reaction Co(iPr-dad)2* → Co(CH3CH(CH3)NCHCNCH(CH3)CH3)(iPr-dad)* + H* on Co/Si-terminated CoSi2(110), iPr-dad: 1,4-diisopropyl-1,4-diazabutadiene by RPBE//rev-vdW-DF2 (remark: this method puts whole depositions too far uphill) => reaction energy (each species adsorbed separately) -0.64 eV
the reaction N2O* → NO* + N* on Ir(111) precovered with 3.1 acac per nm², 1.61 nm² cell, acac: acetylacetonate by r2SCAN+rVV10//rev-vdW-DF2 (remark: not checked against measurements; an adsorbed state may be short-lived; the layer rearranges into a lower form than its reference; the layer has a lower arrangement that the search missed; the search may have missed a lower arrangement of the layer) => reaction energy (each species adsorbed separately) -0.73 eV
reaction Ni(tmeda)(CH3)Cl* + H* → Ni(tmeda)Cl* + CH4* on Al-terminated NiAl(100), tmeda: tetramethylethylenediamine by rev-vdW-DF2 (remark: this method puts whole depositions too far uphill; a bond is so stretched that an adsorbate may be little more than its pieces) => reaction energy (each species adsorbed separately) -0.69 eV
the reaction Hf(NH3)F* → HfF* + NH3* on Hf/N-terminated HfN(100) by RPBE//rev-vdW-DF2 (remark: this method puts whole depositions too far uphill) => reaction energy (each species adsorbed separately) -0.07 eV
amorphous GeSe2 network, reaction Se-Se + HCl → Se-Cl + H-Se of one molecule with one Se-Se bond, at one 2.4 Å bond picked for a low transition state, with the attacked Se bonded to 1 Ge and 1 Se, and the leaving Se to 1 Ge and 1 Se at an angle of 94° to the bond by rev-vdW-DF2 on r2SCAN+rVV10 geometries (remark: the same calculation in r2SCAN+rVV10 missed its lab check on reaction energies; a learned potential made the glass) => reaction energy (from the free gas and the empty glass, negative if favourable) 0.72 eV
amorphous InGaZnO4 network, reaction Zn-O + HBr → Zn-Br + H-O of one molecule with one Zn-O bond, at one 1.92 Å bond picked for a low transition state, with the attacked Zn bonded to 4 O, and the leaving O to 2 Ga and 1 Zn at angles of 122° and 123° to the bond by r2SCAN+rVV10 (remark: this method missed its lab check on reaction energies; a learned potential made the glass; other bonds change too; the search is unsure in glasses with a metal; the molecule falls apart with no barrier; the attacked bond doesn't fully break; includes a lasting rearrangement of the glass) => reaction energy (from the free gas and the empty glass, negative if favourable) -0.39 eV
decomposition of surface-bound HCOOH to surface-bound CHOH and O on Ru(0001) already carrying 9.8 O adatoms per nm², 1.02 nm² cell by optB88-vdW//rev-vdW-DF2 (remark: not checked against measurements) => reaction energy (each species adsorbed separately) 0.65 eV
the reaction Al(CH3CH(CH2)CH3)(dmap)* → Al(CH3CH(CH2)CH3)* + dmap* on Al/Cu-terminated θ-CuAl2(101), dmap: 1-dimethylamino-2-propoxide by r2SCAN+rVV10//rev-vdW-DF2 (remark: this method puts whole depositions too far uphill) => reaction energy (each species adsorbed separately) 0.58 eV
CO* → C* + O* at the Si-terminated NiSi2(111) surface covered beforehand by 15.6 Si per square nanometre, 1.15 nm² cell by RPBE//rev-vdW-DF2 (remark: not checked against measurements; the surface itself rearranges; an adsorbed state may be short-lived) => reaction energy (each species adsorbed separately) 0.33 eV
Si(100) 2×1 with both atoms of every dimer bearing one Cl, etch step (*Si)GeCl3 + *Si-Cl → *Si-*Si + GeCl4(g), where the two that stay were already bonded before the step (GeCl4 leaving, with a neighbour's Cl; once the site has reacted with 2 Cl2; Ge in place of the reacting Si atom), 1.18 nm² cell by RPBE//r2SCAN+rVV10 (remark: not checked against measurements; includes the strain of a crowded layer; the atom is taken from another neighbour than the equation's) => reaction energy (to the separated products, at the best site found) -2.71 eV
conversion of adsorbed CHCHCCHCHCHO and adsorbed oxygen into adsorbed CHCHCCHCHCO and adsorbed OH on Rh(100) by RPBE//rev-vdW-DF2 (remark: not checked against measurements) => reaction energy (each species adsorbed separately) -0.65 eV
chlorinated α-Al2O3(0001), with 5.1 terminal Cl and 5.1 bridging OH per nm², reaction O-H* + ZrCp(NMe2)3 → O-Zr(C5H5)(NMe2)2* + HNMe2 (first ligand exchange), 1.37 nm² cell by rev-vdW-DF2//r2SCAN+rVV10 (remark: not checked against measurements) => reaction energy (from the separated reactants to the adsorbed products, before desorption) 1.43 eV
pristine bixbyite Y2O3(111), etch step (*Cl)2(*O)2(*OH)3YCl → the surface without it + YCl3(g) (YCl3 leaving; once the site has reacted with 3 HCl), 1.94 nm² cell by HSE06-D3(BJ)//r2SCAN+rVV10 (remark: not checked against measurements) => reaction energy (to the separated products) 5.76 eV, desorption energy of the gaseous product 4.11 eV
reaction Al(N(CH3)2)2(iPr-amd)* → Al(N(CH3)2)2* + iPr-amd* on Al-terminated Ni2Al3(10-11), iPr-amd: N,N'-diisopropylacetamidinate by r2SCAN+rVV10//rev-vdW-DF2 (remark: this method puts whole depositions too far uphill) => reaction energy (each species adsorbed separately) -0.81 eV
the reaction SiCl2OCH(CH3)2* → SiClOCH(CH3)2* + Cl* on Si/Ti-terminated C54-TiSi2(131) (axes a < b < c) by optB88-vdW//rev-vdW-DF2 (remark: not checked against measurements) => reaction energy (each species adsorbed separately) -0.83 eV
elementary step CHCCHCC* → CCCHCC* + H* over Al/Co-terminated CoAl(110) with 14.3 Al adatoms per nm², 0.91 nm² cell by optB88-vdW//rev-vdW-DF2 (remark: not checked against measurements; the surface itself rearranges) => reaction energy (each species adsorbed separately) 0.08 eV